Simulation summary

formula	space group	case	functional	result
TiGe	-	(001)-cut slab, thickness ≈ 9 Å	MS1	N(E) within ~0.2 eV of EF 0.406 states/eV per atom
La₆In₂N	-	(111)-cut slab, thickness: approx. 12 Å, indexing: ordered cell, substitution: Tl for outermost In	DFT-r2SCAN	N(E) within ~0.2 eV of EF 1.077 states/eV per atom
niobium hemicarbide(010) slab	Pnma, No. 62	4.6 Å thick	DFT-PBEsol	N(E) within ~0.2 eV of EF 0.598 states/eV per atom
Sc₃CoZn₂(110) slab	P4/mmm, No. 123	9.0 Å thick	DFT-HSE06	N(E) within ~0.2 eV of EF 0.470 states/eV per atom; near-EF spin polarization -3.86 %; largest local magnetic moment (spin contribution) 1.636 μB
Pt5Cu4	I4/mmm	(100) surface, 8.1 Å film	DFT-PBEsol	N(E) within ~0.2 eV of EF 1.157 states/eV per atom
tungsten digermanide	-	(101)-cut slab, thickness of about 12 Å, with substitution of the outermost Ge by Si	DFT-PBEsol	N(E) within ~0.2 eV of EF 0.427 states/eV per atom
La3Rh4Ga2	C2/m	(010) surface, 4.2 Å film	DFT-r2SCAN	N(E) within ~0.2 eV of EF 0.687 states/eV per atom
Ba₆Pt₂Au(101̄0) slab	P3̄1m, No. 162	13.7 Å thick	r2SCAN+rVV10+SOC	N(E) within ~0.2 eV of EF 0.748 states/eV per atom